| crystal | system | theory | remark | result |
|---|---|---|---|---|
| initially bare amorphous InGaZnO4, after adsorbing 7.7 HCl per nm² | 1.16 nm² cell | r2SCAN+rVV10 | a rebuilt layer, which a real surface needn't reach; one patch of a glass that a learned potential made | mean Bader charge before the modification, lifted surface Zn bonded to 3 Cl of the added atoms 1.28 e; mean net Bader charge after modification, lifted surface Zn atoms bonded to 3 added Cl atoms 1.23 e |
| hydroxylated rutile SnO2(110), with 4.7 terminal OH and 4.7 bridging OH per nm², after replacing 9.3 OH per nm² by Cl | simulation cell with a 1.29 nm² cross-section parallel to the surface | r2SCAN+rVV10 | sensitive to the slab's thickness | mean QTAIM (Bader) atomic charge in the starting surface, surface Sn subsequently bonded to 1 added Cl 2.60 e; final-state mean Bader charge of surface tin bonded to 1 added Cl 2.52 e; mean Sn–O back-bond length before modification, for back bonds that stay intact, surface Sn bonded to 1 of the added Cl 2.078 angstrom; dbb(Sn–O), mean over intact back bonds, after modification, surface Sn bonded to 1 added Cl 2.086 angstrom |
| AlN(10-10), with one NH2 on each top Al and one H on each top N, after adsorbing 8.6 HF per nm² | 0.93 nm² cell | r2SCAN+rVV10 | a rebuilt layer, which a real surface needn't reach | mean QTAIM (Bader) atomic charge in the starting surface, surface N subsequently bonded to 1 added H -2.50 e; final-state mean Bader charge of surface nitrogen bonded to 1 added H -2.09 e; mean N–Al back-bond length before modification, for back bonds that stay intact, surface N bonded to 1 of the added H 1.886 angstrom; dbb(N–Al), mean over intact back bonds, after modification, surface N bonded to 1 added H 1.884 angstrom |
| initially bare bixbyite In2O3(111), after adsorbing 3.4 HCl per nm² | 1.78 nm² cell | r2SCAN+rVV10 | - | mean QTAIM (Bader) atomic charge in the starting surface, surface In subsequently bonded to 1 added Cl 1.90 e; final-state mean Bader charge of surface indium bonded to 1 added Cl 1.93 e; mean In–O back-bond length before modification, for back bonds that stay intact, surface In bonded to 1 of the added Cl 2.152 angstrom; dbb(In–O), mean over intact back bonds, after modification, surface In bonded to 1 added Cl 2.188 angstrom |
| initially bare wurtzite ZnO(10-10), after adsorbing 3.0 HCl per nm² | 1.34 nm² cell | r2SCAN+rVV10 | - | mean QTAIM (Bader) atomic charge in the starting surface, surface O subsequently bonded to 1 added H -1.24 e; final-state mean Bader charge of surface oxygen bonded to 1 added H -1.26 e; mean O–Zn back-bond length before modification, for back bonds that stay intact, surface O bonded to 1 of the added H 1.885 angstrom; dbb(O–Zn), mean over intact back bonds, after modification, surface O bonded to 1 added H 2.033 angstrom |
| α-MoO3(010) (initially bare) after replacement of 10.8 O/nm² with 2 F per O | simulation cell with a 1.29 nm² cross-section parallel to the surface | r2SCAN+rVV10 | a rebuilt layer, which a real surface needn't reach; the slab may be too thin | mean Bader charge before the modification, lifted surface Mo bonded to 5 F of the added atoms 2.80 e; mean net Bader charge after modification, lifted surface Mo atoms bonded to 5 added F atoms 3.04 e |
| amorphous HfO2 with F (rearranged, 6.7 HF adsorbed per nm²) | simulation cell with a 1.20 nm² cross-section parallel to the surface | r2SCAN+rVV10 | a rebuilt layer, which a real surface needn't reach; one patch of a glass that a learned potential made | mean Bader charge before the modification, lifted surface O bonded to 2 H of the added atoms -1.34 e; mean net Bader charge after modification, lifted surface O atoms bonded to 2 added H atoms -1.25 e; average length on the unmodified surface of the back bonds to Hf that stay intact, for surface O later lifted and bonded to 2 added H 2.205 angstrom; ⟨d(O–Hf)⟩ after modification (unbroken back bonds, lifted surface O bound to 2 added H) 2.274 angstrom |
| initially bare C-type (bixbyite) Y2O3(111) after HF adsorption to a surface coverage of 1.5 per square nanometer | simulation cell with a 1.94 nm² cross-section parallel to the surface | r2SCAN+rVV10 | - | mean QTAIM (Bader) atomic charge in the starting surface, surface O subsequently bonded to 1 added H -1.44 e; final-state mean Bader charge of surface oxygen bonded to 1 added H -1.36 e; mean O–Y back-bond length before modification, for back bonds that stay intact, surface O bonded to 1 of the added H 2.198 angstrom; dbb(O–Y), mean over intact back bonds, after modification, surface O bonded to 1 added H 2.442 angstrom |
| GaN(0001) (0.75 ML OH and 0.25 ML H2O filling the Ga top sites) + 1.9 HCl adsorbed per nm² | simulation cell with a 1.05 nm² cross-section parallel to the surface | r2SCAN+rVV10 | a rebuilt layer, which a real surface needn't reach; the polar slab has an unscreened field; the starting surface has a lower form | mean QTAIM (Bader) atomic charge in the starting surface, surface Ga subsequently bonded to 1 added Cl 1.74 e; final-state mean Bader charge of surface gallium bonded to 1 added Cl 1.67 e; mean Ga–N back-bond length before modification, for back bonds that stay intact, surface Ga bonded to 1 of the added Cl 1.948 angstrom; dbb(Ga–N), mean over intact back bonds, after modification, surface Ga bonded to 1 added Cl 1.936 angstrom |
| restructured amorphous SiO2 surface bearing OH groups following uptake of 5.5 HF per nm² | simulation cell with a 1.45 nm² cross-section parallel to the surface | r2SCAN+rVV10 | a rebuilt layer, which a real surface needn't reach; one patch of a glass that a learned potential made | mean QTAIM (Bader) atomic charge in the starting surface, surface O subsequently bonded to 1 added H -1.58 e; final-state mean Bader charge of surface oxygen bonded to 1 added H -1.38 e; mean O–Si back-bond length before modification, for back bonds that stay intact, surface O bonded to 1 of the added H 1.624 angstrom; dbb(O–Si), mean over intact back bonds, after modification, surface O bonded to 1 added H 1.617 angstrom |
| (100)-(2×1) Si0.5Ge0.5 with a single H on each dimer atom, after trading 6.5 H per nm² for Br | simulation cell with a 1.23 nm² cross-section parallel to the surface | r2SCAN+rVV10 | one random arrangement of the alloy | mean QTAIM (Bader) atomic charge in the starting surface, surface Ge subsequently bonded to 1 added Br 0.14 e; final-state mean Bader charge of surface germanium bonded to 1 added Br 0.26 e; mean length of the intact back bonds to Ge, Si before the modification (surface Ge bonded to 1 Br of the added atoms) 2.431 Å; mean length of the intact back bonds to Ge, Si after the modification (surface Ge bonded to 1 Br of the added atoms) 2.439 Å |
| single-layer MoS2 with 5.7 adsorbed O atoms per nm² | simulation cell with a 1.40 nm² cross-section parallel to the surface | r2SCAN+rVV10 | a rebuilt layer, which a real surface needn't reach | mean QTAIM (Bader) atomic charge in the starting surface, surface Mo subsequently bonded to 1 added O 1.33 e; final-state mean Bader charge of surface molybdenum bonded to 1 added O 1.53 e; mean Mo–S back-bond length before modification, for back bonds that stay intact, surface Mo bonded to 1 of the added O 2.403 angstrom; dbb(Mo–S), mean over intact back bonds, after modification, surface Mo bonded to 1 added O 2.403 angstrom |
| initially bare Cu(110), after adsorbing 11.2 N per nm² | 0.72 nm² cell | r2SCAN+rVV10 | a rebuilt layer, which a real surface needn't reach | mean QTAIM (Bader) atomic charge in the starting surface, surface Cu subsequently bonded to 2 added N 0.00 e; final-state mean Bader charge of surface copper bonded to 2 added N 0.50 e; ⟨d(Cu–Cu)⟩ of the intact back bonds before modification for surface Cu bonded to 2 of the added N atoms 2.498 angstrom; mean bond distance from surface Cu carrying 2 added N to its back-bonded Cu neighbours, intact bonds, after modification 2.642 angstrom |
| S/Al(111) with 10.9 S atoms nm⁻² adsorbed on the originally clean surface | simulation cell with a 0.83 nm² cross-section parallel to the surface | r2SCAN+rVV10 | a rebuilt layer, which a real surface needn't reach | mean Bader charge before the modification, lifted surface Al bonded to 3 S of the added atoms 0.01 e; ⟨d_Al–Al⟩ of intact back bonds prior to surface modification (lifted surface Al bearing 3 added S) 2.820 angstrom; mean length after the modification step of the back bonds to aluminum that remain intact, at a lifted surface aluminum atom bonded to 3 of the added sulfur atoms 2.576 angstrom |
| 4H-SiC(0001), with one H on each top Si atom, after adsorbing 12.2 O per nm² | 0.98 nm² cell | r2SCAN+rVV10 | a rebuilt layer, which a real surface needn't reach; on the hexagonally stacked one of this polytype's two terraces | mean QTAIM (Bader) atomic charge in the starting surface, surface Si subsequently bonded to 1 added O 2.88 e; final-state mean Bader charge of surface silicon bonded to 1 added O 3.04 e; mean Si–C back-bond length before modification, for back bonds that stay intact, surface Si bonded to 1 of the added O 1.882 angstrom; dbb(Si–C), mean over intact back bonds, after modification, surface Si bonded to 1 added O 1.871 angstrom |
| initially bare Si(100), with buckled dimers (p(2×2)), after adsorbing 1.7 F per nm² | 1.18 nm² cell | r2SCAN+rVV10 | - | mean QTAIM (Bader) atomic charge in the starting surface, surface Si subsequently bonded to 1 added F -0.01 e; final-state mean Bader charge of surface silicon bonded to 1 added F 0.87 e; ⟨d(Si–Si)⟩ of the intact back bonds before modification for surface Si bonded to 1 of the added F atoms 2.352 angstrom; mean bond distance from surface Si carrying 1 added F to its back-bonded Si neighbours, intact bonds, after modification 2.376 angstrom |
| a rearranged form of fluorinated rutile TiO2(110), with terminal F and bridging F, after adsorbing 5.2 HF per nm² | 1.15 nm² cell | r2SCAN+rVV10 | a rebuilt layer, which a real surface needn't reach; sensitive to the slab's thickness | mean Bader charge before the modification, lifted surface O bonded to 2 H of the added atoms -1.16 e; mean net Bader charge after modification, lifted surface O atoms bonded to 2 added H atoms -1.23 e; average length on the unmodified surface of the back bonds to Ti that stay intact, for surface O later lifted and bonded to 2 added H 2.007 angstrom; ⟨d(O–Ti)⟩ after modification (unbroken back bonds, lifted surface O bound to 2 added H) 2.085 angstrom |
| rearranged fluorinated (-111)-oriented monoclinic ZrO2 surface with F, after adsorption of 6.0 × 10¹⁴ HF molecules/cm² | simulation cell with a 1.33 nm² cross-section parallel to the surface | r2SCAN+rVV10 | a rebuilt layer, which a real surface needn't reach | mean QTAIM (Bader) atomic charge in the starting surface, surface Zr subsequently bonded to 1 added F 2.74 e; final-state mean Bader charge of surface zirconium bonded to 1 added F 2.81 e; pre-modification mean length of intact back-bonds to F and O at surface Zr sites that receive 1 added F 2.199 angstrom; avg. length of intact Zr–F/Zr–O back bonds, after modification, surface Zr with 1 added F 2.169 angstrom |
| hydroxylated MgO(111) with 13.1 bridging OH/nm², plus 8.7 adsorbed HF/nm² | simulation cell with a 0.92 nm² cross-section parallel to the surface | r2SCAN+rVV10 | a rebuilt layer, which a real surface needn't reach | mean QTAIM (Bader) atomic charge in the starting surface, surface Mg subsequently bonded to 2 added F 1.75 e; final-state mean Bader charge of surface magnesium bonded to 2 added F 1.76 e; mean Mg–O back-bond length before modification, for back bonds that stay intact, surface Mg bonded to 2 of the added F 2.081 angstrom; dbb(Mg–O), mean over intact back bonds, after modification, surface Mg bonded to 2 added F 2.073 angstrom |
| initially bare Ge(100), with buckled dimers (p(2×2)), after adsorbing 1.6 O per nm² | 1.28 nm² cell | r2SCAN+rVV10 | a rebuilt layer, which a real surface needn't reach | mean QTAIM (Bader) atomic charge in the starting surface, surface Ge subsequently bonded to 2 added O -0.01 e; final-state mean Bader charge of surface germanium bonded to 2 added O 1.00 e; ⟨d(Ge–Ge)⟩ of the intact back bonds before modification for surface Ge bonded to 2 of the added O atoms 2.495 angstrom; mean bond distance from surface Ge carrying 2 added O to its back-bonded Ge neighbours, intact bonds, after modification 2.501 angstrom |
| initially clean InP(110) with 6.1 adsorbed HBr molecules per nm² | simulation cell with a 1.47 nm² cross-section parallel to the surface | r2SCAN+rVV10 | a rebuilt layer, which a real surface needn't reach | mean Bader charge before the modification, lifted surface P bonded to 2 H of the added atoms -0.82 e; mean net Bader charge after modification, lifted surface P atoms bonded to 2 added H atoms 0.76 e; average length on the unmodified surface of the back bonds to In that stay intact, for surface P later lifted and bonded to 2 added H 2.509 angstrom; ⟨d(P–In)⟩ after modification (unbroken back bonds, lifted surface P bound to 2 added H) 2.600 angstrom |
| a rearranged form of bare β-Ga2O3(010), after adsorbing 15.3 HF per nm² | 1.37 nm² cell | r2SCAN+rVV10 | a rebuilt layer, which a real surface needn't reach | mean Bader charge before the modification, lifted surface Ga bonded to 4 F of the added atoms 1.93 e; mean net Bader charge after modification, lifted surface Ga atoms bonded to 4 added F atoms 2.13 e; average length on the unmodified surface of the back bonds to O that stay intact, for surface Ga later lifted and bonded to 4 added F 1.869 angstrom; ⟨d(Ga–O)⟩ after modification (unbroken back bonds, lifted surface Ga bound to 4 added F) 1.864 angstrom |
| initially clean β-Si3N4(10-10) surface after adsorption of 0.8 HF molecules per nm² | simulation cell with a 1.32 nm² cross-section parallel to the surface | r2SCAN+rVV10 | a rebuilt layer, which a real surface needn't reach | mean QTAIM (Bader) atomic charge in the starting surface, surface N subsequently bonded to 1 added H -2.28 e; final-state mean Bader charge of surface nitrogen bonded to 1 added H -2.03 e; mean N–Si back-bond length before modification, for back bonds that stay intact, surface N bonded to 1 of the added H 1.614 angstrom; dbb(N–Si), mean over intact back bonds, after modification, surface N bonded to 1 added H 1.695 angstrom |
| initially bare α-Al2O3(0001), after replacing 2.9 O per nm² by 2 Br each | 1.37 nm² cell | r2SCAN+rVV10 | a rebuilt layer, which a real surface needn't reach | mean QTAIM (Bader) atomic charge in the starting surface, surface Al subsequently bonded to 1 added Br 2.56 e; final-state mean Bader charge of surface aluminum bonded to 1 added Br 2.53 e; mean Al–O back-bond length before modification, for back bonds that stay intact, surface Al bonded to 1 of the added Br 1.761 angstrom; dbb(Al–O), mean over intact back bonds, after modification, surface Al bonded to 1 added Br 1.801 angstrom |
| initially bare Ag(100), after adsorbing 6.0 Cl per nm² | 1.33 nm² cell | r2SCAN+rVV10 | - | mean QTAIM (Bader) atomic charge in the starting surface, surface Ag subsequently bonded to 2 added Cl -0.02 e; final-state mean Bader charge of surface silver bonded to 2 added Cl 0.24 e; ⟨d(Ag–Ag)⟩ of the intact back bonds before modification for surface Ag bonded to 2 of the added Cl atoms 2.870 angstrom; mean bond distance from surface Ag carrying 2 added Cl to its back-bonded Ag neighbours, intact bonds, after modification 2.883 angstrom |
| F/Mo(110) with 1.2 F atoms nm⁻² adsorbed on the originally clean surface | simulation cell with a 0.84 nm² cross-section parallel to the surface | r2SCAN+rVV10 | - | mean QTAIM (Bader) atomic charge in the starting surface, surface Mo subsequently bonded to 1 added F -0.07 e; final-state mean Bader charge of surface molybdenum bonded to 1 added F 0.14 e; ⟨d(Mo–Mo)⟩ of the intact back bonds before modification for surface Mo bonded to 1 of the added F atoms 2.695 angstrom; mean bond distance from surface Mo carrying 1 added F to its back-bonded Mo neighbours, intact bonds, after modification 2.717 angstrom |
| N-adsorbed RuAl(110) (θ = 12.0 N/nm², initially adsorbate-free surface) | simulation cell with a 1.00 nm² cross-section parallel to the surface | r2SCAN+rVV10 | a rebuilt layer, which a real surface needn't reach; r2SCAN+rVV10's magnetism here may be an artefact | mean Bader charge before the modification, lifted surface Al bonded to 3 N of the added atoms 1.72 e; mean net Bader charge after modification, lifted surface Al atoms bonded to 3 added N atoms 2.45 e; average length on the unmodified surface of the back bonds to Ru that stay intact, for surface Al later lifted and bonded to 3 added N 2.577 angstrom; ⟨d(Al–Ru)⟩ after modification (unbroken back bonds, lifted surface Al bound to 3 added N) 2.731 angstrom |
| Br/Ir(111) with 3.9 Br atoms nm⁻² adsorbed on the originally clean surface | simulation cell with a 0.76 nm² cross-section parallel to the surface | r2SCAN+rVV10 | - | mean QTAIM (Bader) atomic charge in the starting surface, surface Ir subsequently bonded to 1 added Br -0.07 e; final-state mean Bader charge of surface iridium bonded to 1 added Br 0.02 e; ⟨d(Ir–Ir)⟩ of the intact back bonds before modification for surface Ir bonded to 1 of the added Br atoms 2.699 angstrom; mean bond distance from surface Ir carrying 1 added Br to its back-bonded Ir neighbours, intact bonds, after modification 2.705 angstrom |